tetragonal Ag3 As2 O7 (P-42₁m, No. 113)
functional: DFT (r2SCAN)
E_f: -0.75 eV per atom

Ni4Si3B (Pm)
functional: DFT (r2SCAN)
E_f: -0.32 eV per atom

monoclinic Cu13 Nb6 O36 Ta6 (C2/m, No. 12)
functional: DFT (r2SCAN)
E_f: -2.15 eV per atom

orthorhombic H2 Hf1 O6 V2 (Pnma, No. 62)
functional: r2SCAN+U
E_f: -2.46 eV per atom

monoclinic I7 Rb3 Zr2 (C2/c, No. 15)
functional: r2SCAN+rVV10
E_f: -1.34 eV per atom

monoclinic Ca2 Ir2 Sn1 (C2/c, No. 15)
functional: DFT (PBEsol)
E_f: -0.54 eV per atom

Al7Sb5Te3 (R3m)
functional: r2SCAN+rVV10
E_f: -0.32 eV per atom

orthorhombic Al1 Pt2 Si1 (Pmn2₁, No. 31)
functional: DFT (r2SCAN)
E_f: -0.90 eV per atom

trigonal Co1 Si4 (P-3m1, No. 164)
functional: DFT (r2SCAN)
E_f: -0.14 eV per atom

triclinic Ag5 Ga24 In1 Se40 (P1, No. 1)
functional: r2SCAN+rVV10
E_f: -0.64 eV per atom

monoclinic O6 Sc2 V3 (C2/m, No. 12)
functional: hybrid DFT (HSE06)
E_f: -3.02 eV per atom

orthorhombic Cd2 F9 H6 N3 Zn4 (Cmc2₁, No. 36)
functional: hybrid DFT (HSE06)
E_f: -1.50 eV per atom

triclinic Ag1 Cd3 Gd1 Hg7 Se8 Te4 (P1, No. 1)
functional: HSEsol
E_f: -0.51 eV per atom

cubic At1 Fr1 (Pm-3m, No. 221)
functional: r2SCAN+rVV10
E_f: -1.56 eV per atom

hexagonal Al1 C2 Lu2 Ta1 (P6₃/mmc, No. 194)
functional: DFT (r2SCAN)
E_f: -0.61 eV per atom

orthorhombic Ba1 O2 Pd1 (Cmcm, No. 63)
functional: DFT (r2SCAN)
E_f: -1.80 eV per atom

RbYTe2 (R-3m)
functional: r2SCAN+rVV10
E_f: -1.66 eV per atom

rhombohedral Ni1 O6 Pb2 Zn1 (R3, No. 146)
functional: r2SCAN+U
E_f: -1.19 eV per atom

YInO3 (P63cm)
functional: hybrid DFT (HSE06)
E_f: -2.67 eV per atom

NaBa2Sr2SiS4 (P2)
functional: DFT (r2SCAN)
E_f: -1.92 eV per atom

rhombohedral Ir4 Sb5 Te3 (R3, No. 146)
functional: DFT (r2SCAN)
E_f: -0.42 eV per atom

monoclinic Ga1 Ge1 Ni4 Si2 (Pm, No. 6)
functional: r2SCAN+rVV10
E_f: -0.41 eV per atom

Ho3Pt (Pnma)
functional: DFT (r2SCAN)
E_f: -0.81 eV per atom

trigonal C2 In3 La9 (P-3m1, No. 164)
functional: r2SCAN+rVV10
E_f: -0.48 eV per atom

monoclinic K1 Nb1 Te2 (Cm, No. 8)
functional: r2SCAN+rVV10
E_f: -0.77 eV per atom

tetragonal Na1 Sb2 Ta6 W7 (P4/mmm, No. 123)
functional: DFT (r2SCAN)
E_f: -0.12 eV per atom

Sr2GaSbO6 (I4/m)
functional: DFT (r2SCAN)
E_f: -2.47 eV per atom

tetragonal Au1 Mn3 Ni12 (P4/mmm, No. 123)
functional: DFT (r2SCAN)
E_f: -0.11 eV per atom

rhombohedral Li2 Mg2 O3 (R-3m, No. 166)
functional: DFT (r2SCAN)
E_f: -2.54 eV per atom

tetragonal Ge1 In2 Mg1 N4 (I-42m, No. 121)
functional: DFT (r2SCAN)
E_f: -0.38 eV per atom

triclinic Ba9 O30 Sn11 (P1, No. 1)
functional: DFT (r2SCAN)
E_f: -2.36 eV per atom

trigonal Cs1 N27 Ti24 (P-31m, No. 162)
functional: DFT (r2SCAN)
E_f: -1.81 eV per atom